Q: What does PBEsol+D3(BJ) give for zinc-blende ZnS [F-43m]?
A: The E − E(P63mc) is -0.76 meV atom⁻¹.

Q: What does rev-vdW-DF2 give for Te2Se [P63mc] (started as Cmc21)?
A: The E − E(P63mc) is -0.01 meV atom⁻¹.

Q: What does TM give for ScAgNiGa [P-6m2] (remark: doubtful: it includes the strain energy of another functional's geometry)?
A: The E − E(P63mc) is 7.19 meV atom⁻¹.

Q: What does GGA-PBEsol give for wurtzite silicon carbide (started as wurtzite)?
A: The E − E(P63mc) is 3.15 meV atom⁻¹.